DFT-PBEsol predicts that NiZnAs in F-43m has a bulk resistivity at room temperature of 13.2 uOhm cm.
DFT (r2SCAN) gives RbPd2Sb2 in C2/m a bulk resistivity at room temperature of 52.4 uOhm cm.
DFT-PBEsol gives Ni$_2$SrSi in P6$_3$/mmc a bulk resistivity at room temperature of 12.2 uOhm cm.
DFT (r2SCAN) predicts that Be$_2$ScP$_2$ in P$\bar{3}$m1 has a bulk resistivity at room temperature of 18.1 uOhm cm.
DFT (r2SCAN) gives AlKGe in P4/nmm a bulk resistivity at room temperature of 105.8 uOhm cm.
DFT (r2SCAN) predicts that LiCu5P2 in Immm has a bulk resistivity at room temperature of 15.0 uOhm cm.
DFT (r2SCAN) predicts that RhCa$_2$H$_6$ in Fm$\bar{3}$m has a bulk resistivity at room temperature of 16.2 uOhm cm.
DFT-PBEsol gives Cu$_2$KS$_2$ in P$\bar{3}$m1 a bulk resistivity at room temperature of 39.4 uOhm cm.
DFT (r2SCAN) predicts that Cu$_2$RbTe$_2$ in I4/mmm has a bulk resistivity at room temperature of 42.1 uOhm cm.
DFT (r2SCAN) predicts that Y3As2Te in P-3m1 has a bulk resistivity at room temperature of 20.0 uOhm cm.
DFT-PBEsol predicts that RbThAu4 in P6/mmm has a bulk resistivity at room temperature of 18.5 uOhm cm.
DFT (r2SCAN) predicts that Nb$_2$BS MAX phase has a bulk resistivity at room temperature of 19.2 uOhm cm.
DFT-PBEsol predicts that SnMgTh in I4/mmm has a bulk resistivity at room temperature of 23.2 uOhm cm.
DFT (r2SCAN) predicts that PdYbH$_3$ in Pm$\bar{3}$m has a bulk resistivity at room temperature of 8.5 uOhm cm.
DFT (r2SCAN) predicts that Al$_3$Hf$_4$ in P6/mmm has a bulk resistivity at room temperature of 21.1 uOhm cm.
DFT-PBEsol gives CaSiH in R-3m a bulk resistivity at room temperature of 44.7 uOhm cm.